First-principles data

Mg$_{2}$RhIn (P4/mmm); r2SCAN meta-GGA; Im ε$_{inter}$ at ħω = 3 eV 11; Im ε$_{inter}$ at ħω = 5 eV 4.4
SrRh$_{4}$B$_{4}$ (P4$_{2}$/n); r2SCAN meta-GGA; Im ε$_{inter}$ at ħω = 3 eV 14; Im ε$_{inter}$ at ħω = 5 eV 7.7
La$_{3}$PdAu$_{2}$Hg$_{2}$In (Amm2); r2SCAN meta-GGA; Im ε$_{inter}$ at ħω = 3 eV 10; Im ε$_{inter}$ at ħω = 5 eV 6.5
NiCu$_{3}$ (R$\bar{3}$m); r2SCAN meta-GGA; Im ε$_{inter}$ at ħω = 0.5 eV 61; Im ε$_{inter}$ at ħω = 0.75 eV 43; Im ε$_{inter}$ at ħω = 1 eV 29; Im ε$_{inter}$ at ħω = 1.25 eV 21; Im ε$_{inter}$ at ħω = 1.5 eV 17; Im ε$_{inter}$ at ħω = 2 eV 15
Cu$_{6}$AlSi (Pmm2); r2SCAN meta-GGA; Im ε$_{inter}$ at ħω = 3 eV 14; Im ε$_{inter}$ at ħω = 5 eV 6.8
YbIn$_{2}$P$_{2}$ (R$\bar{3}$m); r2SCAN meta-GGA; Im ε$_{inter}$ at ħω = 3 eV 11; Im ε$_{inter}$ at ħω = 5 eV 12
CaNiGa (P4/nmm); r2SCAN meta-GGA; Im ε$_{inter}$ at ħω = 3 eV 7.0; Im ε$_{inter}$ at ħω = 5 eV 4.4
HfCrB$_{2}$ (Amm2); r2SCAN meta-GGA; Im ε$_{inter}$ at ħω = 3 eV 15; Im ε$_{inter}$ at ħω = 5 eV 12
TaZn$_{5}$ (Cmmm); r2SCAN meta-GGA; Im ε$_{inter}$ at ħω = 3 eV 18; Im ε$_{inter}$ at ħω = 5 eV 14
CaAu$_{3}$Al$_{7}$ (R$\bar{3}$c); r2SCAN meta-GGA; Im ε$_{inter}$ at ħω = 3 eV 19; Im ε$_{inter}$ at ħω = 5 eV 5.5
Mg$_{2}$InGe (P2$_{1}$/m); r2SCAN meta-GGA; Im ε$_{inter}$ at ħω = 0.5 eV 28; Im ε$_{inter}$ at ħω = 0.75 eV 28; Im ε$_{inter}$ at ħω = 1 eV 34; Im ε$_{inter}$ at ħω = 1.25 eV 37; Im ε$_{inter}$ at ħω = 1.5 eV 34; Im ε$_{inter}$ at ħω = 2 eV 38
Ca$_{2}$Ag$_{4}$In$_{3}$ (Cmce); r2SCAN meta-GGA; Im ε$_{inter}$ at ħω = 0.5 eV 89; Im ε$_{inter}$ at ħω = 0.75 eV 61; Im ε$_{inter}$ at ħω = 1 eV 50; Im ε$_{inter}$ at ħω = 1.25 eV 34; Im ε$_{inter}$ at ħω = 1.5 eV 19; Im ε$_{inter}$ at ħω = 2 eV 11
Ca$_{3}$Cu$_{4}$Al$_{2}$ (C2/m); r2SCAN meta-GGA; Im ε$_{inter}$ at ħω = 0.5 eV 98; Im ε$_{inter}$ at ħω = 0.75 eV 53; Im ε$_{inter}$ at ħω = 1 eV 29; Im ε$_{inter}$ at ħω = 1.25 eV 21; Im ε$_{inter}$ at ħω = 1.5 eV 14; Im ε$_{inter}$ at ħω = 2 eV 11
Sr$_{2}$Pt$_{3}$AgSi$_{4}$ (P$\bar{4}$m2); r2SCAN meta-GGA; Im ε$_{inter}$ at ħω = 3 eV 6.8; Im ε$_{inter}$ at ħω = 5 eV 6.5
LaAu$_{4}$Cd$_{2}$ (I4/mmm); r2SCAN meta-GGA; Im ε$_{inter}$ at ħω = 3 eV 11; Im ε$_{inter}$ at ħω = 5 eV 5.3
SrPt$_{2}$InGe (P4/nmm); r2SCAN meta-GGA; Im ε$_{inter}$ at ħω = 0.5 eV 69; Im ε$_{inter}$ at ħω = 0.75 eV 45; Im ε$_{inter}$ at ħω = 1 eV 31; Im ε$_{inter}$ at ħω = 1.25 eV 18; Im ε$_{inter}$ at ħω = 1.5 eV 16; Im ε$_{inter}$ at ħω = 2 eV 9.6
Zr$_{2}$Co$_{2}$Ag (P4/mbm); r2SCAN meta-GGA; Im ε$_{inter}$ at ħω = 0.5 eV 54; Im ε$_{inter}$ at ħω = 0.75 eV 40; Im ε$_{inter}$ at ħω = 1 eV 32; Im ε$_{inter}$ at ħω = 1.25 eV 28; Im ε$_{inter}$ at ħω = 1.5 eV 31; Im ε$_{inter}$ at ħω = 2 eV 25
BaLaNi$_{4}$Si$_{2}$ (P$\bar{6}$m2); r2SCAN meta-GGA; Im ε$_{inter}$ at ħω = 0.5 eV 27; Im ε$_{inter}$ at ħω = 0.75 eV 16; Im ε$_{inter}$ at ħω = 1 eV 17; Im ε$_{inter}$ at ħω = 1.25 eV 18; Im ε$_{inter}$ at ħω = 1.5 eV 16; Im ε$_{inter}$ at ħω = 2 eV 13
U$_{2}$OsC$_{2}$ (I4/mmm); r2SCAN meta-GGA; Im ε$_{inter}$ at ħω = 0.5 eV 84; Im ε$_{inter}$ at ħω = 0.75 eV 51; Im ε$_{inter}$ at ħω = 1 eV 37; Im ε$_{inter}$ at ħω = 1.25 eV 36; Im ε$_{inter}$ at ħω = 1.5 eV 33; Im ε$_{inter}$ at ħω = 2 eV 21
Sr$_{2}$PdCuIn$_{4}$ (Amm2); r2SCAN meta-GGA; Im ε$_{inter}$ at ħω = 3 eV 13; Im ε$_{inter}$ at ħω = 5 eV 3.9
Rb2PdI6 (Fm-3m); r2SCAN+rVV10; Im ε$_{inter}$ at ħω = 0.5 eV 0.10; Im ε$_{inter}$ at ħω = 0.75 eV 3.5; Im ε$_{inter}$ at ħω = 1 eV 6.0; Im ε$_{inter}$ at ħω = 1.25 eV 13; Im ε$_{inter}$ at ħω = 1.5 eV 12; Im ε$_{inter}$ at ħω = 2 eV 2.4
PaVCo$_{2}$H$_{6}$ (R$\bar{3}$m); r2SCAN meta-GGA; Im ε$_{inter}$ at ħω = 0.5 eV 27; Im ε$_{inter}$ at ħω = 0.75 eV 17; Im ε$_{inter}$ at ħω = 1 eV 24; Im ε$_{inter}$ at ħω = 1.25 eV 16; Im ε$_{inter}$ at ħω = 1.5 eV 17; Im ε$_{inter}$ at ħω = 2 eV 15
Sc$_{3}$MoRu$_{4}$ (R$\bar{3}$m); r2SCAN meta-GGA; Im ε$_{inter}$ at ħω = 3 eV 23; Im ε$_{inter}$ at ħω = 5 eV 15
Y2AuAl6Ge4 (R-3m); r2SCAN meta-GGA; Im ε$_{inter}$ at ħω = 0.5 eV 17; Im ε$_{inter}$ at ħω = 0.75 eV 15; Im ε$_{inter}$ at ħω = 1 eV 15; Im ε$_{inter}$ at ħω = 1.25 eV 12; Im ε$_{inter}$ at ħω = 1.5 eV 14; Im ε$_{inter}$ at ħω = 2 eV 21
palladium antimonide (P2$_{1}$/m); r2SCAN meta-GGA; Im ε$_{inter}$ at ħω = 0.5 eV 60; Im ε$_{inter}$ at ħω = 0.75 eV 56; Im ε$_{inter}$ at ħω = 1 eV 43; Im ε$_{inter}$ at ħω = 1.25 eV 31; Im ε$_{inter}$ at ħω = 1.5 eV 28; Im ε$_{inter}$ at ħω = 2 eV 19
BaCu$_{2}$In (R$\bar{3}$m); r2SCAN meta-GGA; Im ε$_{inter}$ at ħω = 0.5 eV 32; Im ε$_{inter}$ at ħω = 0.75 eV 26; Im ε$_{inter}$ at ħω = 1 eV 20; Im ε$_{inter}$ at ħω = 1.25 eV 12; Im ε$_{inter}$ at ħω = 1.5 eV 11; Im ε$_{inter}$ at ħω = 2 eV 8.8
TiNb$_{5}$Pt$_{2}$ (P$\bar{4}$m2); r2SCAN meta-GGA; Im ε$_{inter}$ at ħω = 0.5 eV 122; Im ε$_{inter}$ at ħω = 0.75 eV 79; Im ε$_{inter}$ at ħω = 1 eV 59; Im ε$_{inter}$ at ħω = 1.25 eV 55; Im ε$_{inter}$ at ħω = 1.5 eV 46; Im ε$_{inter}$ at ħω = 2 eV 37
YPd$_{5}$Ga$_{7}$ (Imm2); r2SCAN meta-GGA; Im ε$_{inter}$ at ħω = 3 eV 13; Im ε$_{inter}$ at ħω = 5 eV 8.5
CuPdRh$_{2}$O$_{6}$ (Cmmm); r2SCAN+U; Im ε$_{inter}$ at ħω = 3 eV 9.7; Im ε$_{inter}$ at ħω = 5 eV 7.0
chromium mononitride (F$\bar{4}$3m); r2SCAN meta-GGA; Im ε$_{inter}$ at ħω = 0.5 eV 0.00; Im ε$_{inter}$ at ħω = 0.75 eV 1.5; Im ε$_{inter}$ at ħω = 1 eV 6.6; Im ε$_{inter}$ at ħω = 1.25 eV 24; Im ε$_{inter}$ at ħω = 1.5 eV 36; Im ε$_{inter}$ at ħω = 2 eV 15
Ta$_{2}$Nb$_{3}$Ru$_{3}$ (R3m); r2SCAN meta-GGA; Im ε$_{inter}$ at ħω = 3 eV 25; Im ε$_{inter}$ at ħω = 5 eV 16
TiVW (Imma); r2SCAN meta-GGA; Im ε$_{inter}$ at ħω = 3 eV 22; Im ε$_{inter}$ at ħω = 5 eV 12